DFT results

| formula | symmetry | case | functional | theoretical band gap [eV] | measured |
|---|---|---|---|---|---|
| ordered Mg0.5Zn0.5O | R-3m | uniaxial strain ε = -1.5% along [11-20] | PBE0 | 4.83 | Mg0.5Zn0.5O (alloy): band gap = 4.5 eV (film, metastable solid solution) |